Simulation summary

Crystal  Space group  Case  Theory  Remark  Result
MgH4ZnO4  P2/m  sheet, 1 layer  PBE+D3  -  theoretical smallest direct gap 2.553 eV
2H-WSe₂  P6₃/mmc  vanadium incorporated on the tungsten sublattice, 25% V doping, -0.5% biaxial strain in the (0001) plane  HSE06  -  theoretical gap between the highest occupied and lowest unoccupied levels 0.427 eV; net μ_spin per cell 1 Bohr magnetons; highest spin magnetic moment among all atomic sites 1.134 Bohr magnetons
Hg₂MgSeTe₂  I-4m2  (100) face, 6.9-Å-thick slab  PBE  -  E_surf 0.20 J/m2
NbSe₂  P6₃/mmc  two-dimensional (2D) nanosheet, layer number N = 1  PET-OMat-S (machine-learned potential)  doubtful: it includes the strain energy of another functional's geometry  formation energy per atom -0.84 eV atom⁻¹
PtPdSi2  P21/m  -  PBEsol  -  formation energy per atom -0.70 eV atom⁻¹
TaSiC₂  P6₃mc  (10-10) face, 11.1-Å-thick slab  PBEsol  -  average DOS within approximately ±0.2 eV of the Fermi level 0.286 states/eV per atom
AlB2-type YSi₂  -  germanium incorporated on the silicon sublattice, 25% Ge doping  r2SCAN+rVV10  -  average DOS within approximately ±0.4 eV of the Fermi level 0.479 states/eV per atom
Al4P3As  Pm  Zn substituting for Al (site 4 of 4), 6.25% Zn  r2SCAN  -  theoretical widest gap in the density of states around EF 1.990 eV; theoretical gap between the highest occupied and lowest unoccupied levels 0.000 eV
SnGeO₄  P-42₁m  (100) face, 9.3-Å-thick slab  PBE  -  ionization energy 7.90 eV
CrN  P-6m2  (11-20) face, 4.0-Å-thick slab  PBE  doubtful  vacuum work function 4.31 eV
Mg₂TiGeO₆  R3  neutral copper interstitial defect, 40-atom host supercell  PBEsol  doubtful  net μ_spin per cell 0.337 Bohr magnetons; highest spin magnetic moment among all atomic sites 0.121 Bohr magnetons
Cd3SeTe2  Imm2  (010) surface, 13.5 Å film  r2SCAN  -  average nearest-neighbour interatomic distance 2.705 Å; distance between the top and bottom atomic planes of the slab 11.80 Å; shortest interatomic contact 2.618 Å
In₂AlGaO₆  R3  -  PBE  doubtful  hole effective mass (harmonic mean over directions) 1.999 mₑ
HfZrO4  P-4m2  neutral Zr vacancy, 24-atom cell  r2SCAN+rVV10  -  net μ_spin per cell 4 Bohr magnetons; highest spin magnetic moment among all atomic sites 0.656 Bohr magnetons
Hf₂RuNi  P4/mmm  (110) face, 4.5-Å-thick slab  PBE  -  vacuum work function 3.87 eV
L12-ordered PtFe₃  -  (111) face, 8.6-Å-thick slab  MACE-MPA-0 (machine-learned potential)  -  E_surf 1.79 J/m2
Co₂PtNi₄  C2/m  -  r2SCAN  -  magnetic moment per atom 0.98 μB/atom
YScTa₂O₈  P2  neutral scandium antisite on the tantalum site (site 2 of 2), 24-atom host supercell  HSE06  -  theoretical widest gap in the density of states around EF 4.263 eV; theoretical gap between the highest occupied and lowest unoccupied levels 1.007 eV; net μ_spin per cell 2 Bohr magnetons; highest spin magnetic moment among all atomic sites 0.659 Bohr magnetons
Rb2N2O3S3  Pm  -  PBEsol  doubtful  hole effective mass (harmonic mean over directions) 4.591 mₑ
W₂TiMoSe₈  Pmm2  -  r2SCAN+rVV10  doubtful: it includes the strain energy of another functional's geometry  formation energy per atom -0.75 eV atom⁻¹
SnGeCSi₅  P1  neutral germanium antisite on the carbon site, supercell size: 32 atoms, reference: pure elements  optB88-vdW  doubtful: it includes the strain energy of another functional's geometry  formation enthalpy -0.77 eV
HfZrS₃Se  P3m1  phosphorus incorporated on the sulfur sublattice (site 1 of 3), substituted fraction x = 1/12  PET-OMat-S+D3(BJ) (machine-learned potential)  -  ΔE_sub 2.65 eV
Fe₃CoNi₂  Pmmm  -  PET-OMat-S (machine-learned potential)  -  volume per atom 11.2 Å³/atom
Cd₂Cl₃Br  P3m1  oxygen incorporated on the bromine sublattice, substituted fraction x = 1/4  PBEsol+D3(BJ)  doubtful: it includes the strain energy of another functional's geometry  ΔE_sub 2.23 eV